{"compound": "ordered Sc2Ge0.5Si0.5N", "space_group": "P-6m2", "method": "r2SCAN meta-GGA", "free-carrier plasma frequency [eV]": 3.98, "square root of the mean-square Fermi velocity [×10⁵ m/s]": 5.91, "ρλ [×10⁻¹⁶ Ω m²]": 19.4, "minimum plasma frequency [eV]": 1.64, "maximum plasma energy ħω_p [eV]": 4.74, "figure of merit ρλ along the optimal transport axis [×10⁻¹⁶ Ω m²]": 13.9}